Simulation summary

Zr3C2 (C2/m) was studied in r²SCAN, where its average volume per atom equals 15.7 Å3/atom.

Hg2AuSbF6 (R3) was studied in r2SCAN+rVV10, where its average volume per atom equals 15.2 Å3/atom.